PBEsol ΔSCF on r²SCAN+rVV10 geometries gives a C atom (in a molecule with no bond to the surface; bonded to H and 2 N) of intact adsorbed imidazole on amorphous SiO2 with 4.1 OH per nm² (coverage 0.69 per nm²) (remark: not checked against measurements; one small patch, and a learned potential made the glass; the surface is metastable, as it has a lower form) a core-level C 1s binding-energy shift (relative to C bonded to H and 2 N in gaseous imidazole) of -0.16 eV.
r²SCAN ΔSCF on r²SCAN+rVV10 geometries gives a C atom (bonded to 3 H and C) of intact adsorbed MeCHO on Ru(0001)-(2×2) with 0.25 ML of O in hcp sites (θ = 0.99 nm⁻²) (remark: not checked against measurements; the hole is probably overscreened in this small cell) a core-level C 1s binding-energy shift (relative to C bonded to 3 H and C in gaseous MeCHO, after adding the adsorbate-free surface's work function) of -0.64 eV and a final-state (screening) part of the C 1s shift (relative to C bonded to 3 H and C in gaseous MeCHO, after adding the adsorbate-free surface's work function) of -2.09 eV.
r²SCAN ΔSCF predicts that a carbon-on-oxygen substitution in monoclinic hafnium oxide (charge +4, on the O site with 3 Hf at 2.04 to 2.14 Å, atom: C with 2 O at 1.31 to 1.33 Å and 2 Hf at 2.38 to 2.62 Å, part of the defect) (remark: such values missed their lab check; less sure, as charge may have moved towards the hole) has a core-level C 1s binding-energy shift (relative to interstitial C at charge +4) of -2.96 eV and a final-state (screening) part of the C 1s shift (relative to interstitial C at charge +4) of -0.53 eV.
HSE06 ΔSCF on r²SCAN+rVV10 geometries gives a C atom (bonded to H and 2 C; one of 3 alike) of intact adsorbed pyridine on F-terminated Si(100)-(2×1) (one F per dimer atom) (θ = 0.85 nm⁻²) (remark: not checked against measurements; at best metastable, as a reacted form is lower; less sure, as electrons probably drifted into a level that the hole pulls down) a core-level C 1s binding-energy shift (relative to C bonded to H and 2 C in gaseous pyridine, 1.39 and 1.39 Å from its heavy neighbours) of 1.09 eV.
RPBE ΔSCF on r²SCAN+rVV10 geometries predicts that a C atom (in C8H24N4Ta; bonded to 3 H and N; one of 8 alike) of the adsorbed product of the step Ta(NMe2)5 → Ta(NMe2)4* + NMe2* on bare Mo(110) slab (θ = 0.89 nm⁻²) (remark: not checked against measurements; the product may have lower forms; the hole is probably overscreened in this small cell; a charge-transfer final state, so the main line may lie higher) has a core-level C 1s binding-energy shift (relative to C bonded to 3 H and N in gaseous Ta(NMe2)5, after adding the adsorbate-free surface's work function) of 0.34 eV.
PBEsol ΔSCF on r²SCAN+rVV10 geometries gives a C atom (bonded to 4 C) of intact adsorbed tBuCOOH on amorphous Al2O3 with 7.2 OH per nm² (coverage 0.90 per nm²) (remark: not checked against measurements; one small patch, and a learned potential made the glass; the surface is metastable, as it has a lower form) a core-level C 1s binding-energy shift (relative to C bonded to 4 C in gaseous tBuCOOH) of -0.08 eV.